Simulation summary

the gas-phase reaction GaBr3(NH2Me) → GaBr3 + MeNH2 was studied in CCSD(T)//PBE0-D3(BJ), where its bond dissociation energy at 298 K (as an enthalpy) equals 143.5 kJ mol⁻¹.
Within RPBE//rev-vdW-DF2, the reaction Mo(Cp)* + H* → Mo* + CpH* on Mo(111) (remark: only an estimate, as no saddle converged) is found to have an energy barrier measured from the isolated adsorbed reactants of 2.57 eV.
The 12 non-hydroxyl O atoms (those within 4 Å of the defect) at interstitial H (charge +1; as a hydroxyl; nearest metals Zn at 2.5 Å, Ga at 2.5 Å, In at 2.6 Å, Zn at 2.6 Å and In at 2.9 Å) in InGaZnO$_4$ with an amorphous structure was studied in r2SCAN (remark: not checked against measurements; a learned potential made the glass; includes a lasting rearrangement of the glass; without the cell's charged background, about 0.2 eV higher per unit of positive charge), where its average O 1s XPS binding-energy shift (initial-state approximation, referenced to the same atoms without the defect) equals 0.02 eV.
Within r2SCAN+rVV10, AlMe2Cl adsorbed on α-cristobalite SiO2(101) with 4.9 F per nm² (associative (non-dissociative) adsorption at 0.61 nm⁻²) (remark: not checked against measurements) is found to have a binding energy relative to ½ (Me2AlCl)2 in the gas phase (negative = more stable than the free molecule) of 0.08 eV.
A Zn atom (bonded to 4 O; 2.28 Å from the defect) at interstitial H (charge -1; as H on metal; nearest metals Zn at 1.7 Å, Zn at 1.9 Å, Zn at 2.3 Å, Zn at 2.6 Å and Zn at 3.1 Å) in amorphous oxide of In and Zn in the atomic ratio 1:5 was studied in LAK on r2SCAN geometries (remark: such values missed their lab check; a learned potential made the glass; usually not the lowest form at this charge), where its ⁶⁷Zn NMR quadrupolar coupling parameter C_Q equals 12.6 MHz.
an isolated pair of neutral Ar atoms (lowest electronic state found, relative to the separate atoms) was studied in scalar-relativistic LDA (remark: the same calculation in r2SCAN missed its lab check on noble gases' repulsion below 80 eV), where its interatomic potential at 2.8 Å equals 0.104 eV, its interatomic potential at 3 Å equals 0.010 eV and its interatomic potential at 3.25 Å equals -0.027 eV.
a free pair of neutral calcium and manganese atoms (pair potential normalized to the Coulomb repulsion of the bare nuclei, lowest electronic state obtained) was studied in scalar-relativistic r2SCAN (remark: not checked against measurements), where its screening function φ(1.1 Å) equals 0.00627, its screening function φ(1.2 Å) equals 0.00432, its screening function φ(1.3 Å) equals 0.00295, its screening function φ(1.4 Å) equals 0.00203, its screening function φ(1.5 Å) equals 0.00138 and its screening function φ(1.6 Å) equals 0.000935.
Within RPBE ΔSCF on r2SCAN+rVV10 geometries, a surface Cu atom (bonded to H and 9 Cu; level with the adsorbate-free surface's top heavy atom; one of 3 alike) beside reacted Ge2H6 (split into Ge2H5 (on Cu) and H (on Cu)) on clean Cu(111) (adsorbed at an areal density of 1.14/nm²) (remark: its lab check passed, but had no case like this; other products may be lower) is found to have a Cu 2p3/2 binding energy (referenced to the Fermi level, calibrated to one measured line) of 932.75 eV and a ΔBE(Cu 2p3/2) vs. the substrate peak of -0.06 eV.
oxygen vacancy (V_O) close to the interface between amorphous Al$_2$O$_3$ and amorphous SiO$_2$ (layer: amorphous SiO$_2$, distance from interface 2: 0.1 Å, bonded atoms: 1 Al + 1 Si, Fermi level: VBM of a-Al$_2$O$_3$, reference: O$_2$ molecules) was studied in r2SCAN (remark: one site in one model; not converged with the cell's size; not checked against measurements), where its defect formation energy in charge state 0 equals 5.53 eV.
Within RPBE//rev-vdW-DF2, CCN(ads) → C2(ads) + N(ads) on the Ru(0001) surface is found to have an intrinsic activation energy of the surface step, from the adsorbed reactant of 1.54 eV.
the asymmetric 71° grain boundary (0 -1 1)/(2 -3 1) in δ-Ni2Si was studied in PBEsol (remark: not checked against measurements), where its grain boundary energy equals 0.59 J/m^2.
HfBr4 adsorbed on hydroxylated monoclinic HfO2(-111), with 2.3 terminal OH and 2.3 bridging OH per nm² (coverage 0.76 per nm², intact) was studied in r2SCAN+rVV10 (remark: at best metastable, as a reacted form is lower in r2SCAN+rVV10; a bond of the surface opens), where its net Bader charge of the adsorbate equals -0.07 e and its vacuum level shift upon adsorption equals 0.80 eV.
Within HSE06 on r2SCAN+rVV10 geometries, zinc-doped ZrO$_2$, monoclinic P21/c polymorph, 3.12% cation-site substitution, 1.56% of O sites vacant as compensation (in-plane lattice fixed to the polar phase's (001) plane at 0% biaxial strain, most stable orientation of this phase, one Zr$_{31}$ZnO$_{63}$ special quasirandom structure) (remark: not checked against measurements) is found to have a computed E$_g$ (counting any defect levels) of 5.3 eV.
a free-standing ($\bar{1}$11) slab of monoclinic (P21/c) ZrO$_2$ with 3 cation layers (clean slab with optimized in-plane lattice vectors, areas as cleaved) was studied in r2SCAN+rVV10 (remark: not checked against measurements), where its mean d(M–O_2c) at the surface equals 1.97 angstrom, its average Bader charge on surface O atoms bonded to 2 cations equals -1.20 e, its mean d(M–O_3c) at the surface equals 2.13 angstrom, its average Bader charge on surface O atoms bonded to 3 cations equals -1.33 e, its mean d(M–O_4c) at the surface equals 2.19 angstrom and its average Bader charge on surface O atoms bonded to 4 cations equals -1.36 e.
the gas-phase reaction CoCp(CO) + SiH3NHSiH3 → CoH(N(SiH3)2)Cp(CO) (second reactant: a molecular model of an imide bridge; surface modeled: silicon nitride) was studied in PBE0-D3(BJ)//ωB97X-D3(BJ) (remark: not checked against measurements), where its transition-state enthalpy relative to the separated reactants at 298 K for the triplet pathway equals 120.6 kJ mol⁻¹.
The $\mathrm{N_{O}}$ defect in cubic O$_3$Y$_2$ (charge +2, spin 1/2, about C1 symmetry, nucleus: Y with 6 O at 2.16 to 2.56 Å, 3.43 Å from the atom with the most spin, mean of 2 alike) was studied in PBEsol on HSE06 geometries (remark: the isotropic part lacks core polarization), where its isotropic HFCC of ⁸⁹Y equals -5.38 MHz and its ⁸⁹Y dipolar hyperfine coupling constant T (A∥ = A$_{iso}$ + 2T) equals -1.02 MHz.
Within rev-vdW-DF2, the bimolecular surface reaction of Al(CH$_3$)$_3$ and WF$_6$ adsorbates to Al(CH$_3$)$_3$F and WF$_5$ adsorbates on the (110) face of tungsten (remark: this method missed its lab check; an adsorbed state has a lower form, perhaps behind a barrier; no saddle, as the path falls straight to the products; further bonds break past the saddle; the top lies below the separated reactants or products) is found to have a barrier along the proposed path, relative to the separately adsorbed reactants of -0.75 eV.
aqueous [CeF4(H2O)4] (dodecahedral, singlet) was studied in ωB97M-V/SMD//B3LYP-D4 with 12 explicit outer waters, where its total intrinsic atomic orbital (IAO) charge on the outer waters equals 0.14 e.
Within HSE06 (partly with r2SCAN force constants) + T-matrix and Boltzmann transport, Pt on C's site in C (space group Fd-3m) (charge +1, 1 unpaired electron, no free-carrier scattering, 1e20 defects/cm³) (remark: the same calculation in r2SCAN missed its lab check on dopants that give free carriers; leaves out scattering by the defect's spin or reorientation; rough, as its electronic state depends on the k-points; the force constants are rough) is found to have a lattice contribution to the thermal conductivity at 200 K of 358 W/mK, a lattice contribution to the thermal conductivity at 400 K of 381 W/mK and a lattice contribution to the thermal conductivity at 600 K of 376 W/mK.
Within r2SCAN+rVV10, wurtzite GaN with 16.7% Y on the cation sublattice ((0001) thin film, in-plane biaxial strain -1%, one Ga$_{40}$Y$_8$N$_{48}$ quasirandom supercell, homogeneous ferroelectric switching along the path through the planar h-BN-like configuration) is found to have a ferroelectric polarization P$_s$ along c, half of the total reversal 2P_s of 125.5 μC/cm², a mean anion shift relative to the cation sublattice of 1.285 angstrom and a Z* of an anion averaged over its travel of -2.95 e.
Within RPBE//rev-vdW-DF2, the reaction chd* → cyclo[CH2CHCHCHCHCH]* + H* on Si-terminated TiSi(210) (axes b < c < a) (chd: 1,3-cyclohexadiene) (remark: the reactant is unbound in this method, so this means little) is found to have an intrinsic activation energy of the surface step, from the adsorbed reactant of 0.77 eV.
Within r2SCAN with HSE06 band edges, the $\mathrm{Mo_{i}}$ defect in α-BeO (at the chemical-potential limit giving the lowest formation energy, Δμ(Mo) = 0 eV (elemental reference)) (remark: a lower state may be missing; an unsure finite-size correction; not checked against measurements) is found to have a formation energy in the +6 charge state with the Fermi level at the valence band maximum of -2.36 eV, a formation energy in the +3 charge state with the Fermi level at the valence band maximum of -0.45 eV, a formation energy in the +2 charge state with the Fermi level at the valence band maximum of 3.44 eV, a formation energy in the -3 charge state with the Fermi level at the valence band maximum of 39.42 eV and a formation energy in the -4 charge state with the Fermi level at the valence band maximum of 47.47 eV.
Within r2SCAN ΔSCF on r2SCAN+rVV10 geometries, an F atom (bonded to Mo; F-Mo 1.83 Å; one of 3 alike) of intact adsorbed MoF6 on bare alpha-Al$_2$O$_3$ (0001) (adsorbed at an areal density of 0.73/nm²) (remark: not checked against measurements; partly dissociated, with a bond stretched by over 18%; at best metastable, as a reacted form is lower; a bond of the surface opens) is found to have a F 1s CLS in the initial-state approximation, relative to F bonded to Mo in isolated MoF$_6$ molecules of -1.15 eV.
a freestanding β-phase ZrNCl monolayer with one Zr atom replaced by Cl was studied in r2SCAN+rVV10, where its ground-state charge for electron chemical potential at midgap equals -1 e.
Within r2SCAN+rVV10, H$_2$O/TiN(100), clean surface (associative (non-dissociative) adsorption at 0.86 nm⁻²) is found to have a net Bader charge of the adsorbate of -0.01 e and a work function change upon adsorption of -0.13 eV.
Within B2GP-PLYP-D3(BJ)//ωB97X-D3(BJ), the formation of the Ta(NH$_2$)$_3$⁺/O⁻ ion pair in electron collisions with free TaO(NH$_2$)$_3$ molecules (remark: not checked against measurements) is found to have an E$_{th}$ (thermochemical, 0 K) of 12.72 eV.
Within rev-vdW-DF2, the reaction Ir(cod)(Cp)* → Ir(Cp)* + cod* on Ir(111) (cod: 1,5-cyclooctadiene) (remark: DFT didn't follow the whole path) is found to have a breaking Ir-C bond distance at the TS of 2.30 angstrom, a ν$_{imag}$ of the transition state (magnitude, slab frozen) of 171 1/cm, a net adsorbate charge at the transition state from Bader analysis of 0.47 e and a ZPE correction to E$_a$,fwd of -0.11 eV.
the second activated complex formed when an aqueous NH$_2$O⁻ ion cleaves the silicon–oxygen bond of the SiO$_2$ model compound SiF$_3$-OSiH$_3$ (3 further explicit waters, etchant at 1 mol/L, associative path; at this point: Si-O forms and H transfer) was studied in ωB97M-V/SMD//B3LYP-D4, where its bond order (Wiberg) of the Si–O linkage to the departing fragment equals 0.67, its IAO partial charge of the central Si equals 1.97 e, its leaving-oxygen IAO charge equals -1.03 e and its Si-O Wiberg bond order (forming bond) equals 0.10.
Within rev-vdW-DF2, Al(C$_2$H$_5$)$_3$F* → Al(C$_2$H$_5$)$_3$* + F* on Al/Rh-terminated RhAl(110) (remark: this method puts whole depositions too far uphill; a bond is so stretched that an adsorbate may be little more than its pieces) is found to have a surface reaction energy ΔE, each adsorbate in its own cell of 0.52 eV.
Within r2SCAN, an O atom (bonded to 4 In; 3.04 Å from the defect) at interstitial H (charge -1; as H on metal; nearest metals In at 1.9 Å, In at 2.0 Å, In at 2.8 Å, In at 2.8 Å and In at 3.1 Å) in In$_2$O$_3$ with an amorphous structure (remark: not checked against measurements; a learned potential made the glass; usually not the lowest form at this charge; includes a lasting rearrangement of the glass; without the cell's charged background, about 0.2 eV higher per unit of positive charge; with the core hole its sign may differ) is found to have an initial-state O 1s binding energy relative to the average for oxygen in the defect-free film of -0.11 eV and an initial-state O 1s core-level shift (CLS) from the same atom's binding energy in the pristine structure of 0.01 eV.
the process HBr + W(O)$_2$(OH)(OW(O)$_2$(OH)) → W(O)$_2$Br(OH) + W(O)$_2$(OH)$_2$ in the aqueous phase (non-ionized species at 1 mol·L⁻¹ in pure water, solvent not modeled explicitly) was studied in PBE0-D3(BJ)/SMD//B3LYP-D4 (remark: checked against only a few measurements), where its Gibbs free energy of reaction at 25 °C equals -7.5 kJ mol⁻¹.
The initial uptake of HfCl4 after the inhibitor 3-hexyne (100 Pa; a layer with a one-molecule gap in each cell wherever it stays) on clean W(110) compared with amorphous SiO$_2$ with an OH density of 4.1 nm⁻² (precursor supplied at 10 Pa) was studied in transition-state theory on rev-vdW-DF2//r2SCAN+rVV10 (no better than guessing on published processes) (remark: this method missed its lab check on sticking probabilities; first steps on ideal surfaces, not a film's selectivity; one patch of a glass that a learned potential made; the limits are for a further step that takes 1 s or no time; the slab has a lower form; this approach missed its lab check on selectivity; uptake on W(110) is rough), where its lower bound on the base-10 logarithm of the uptake rate on W(110) relative to SiO$_2$ at 350 °C equals -3.6 and its upper bound on log10 of the uptake-rate ratio, W(110) to SiO$_2$, at 350 °C equals -2.0.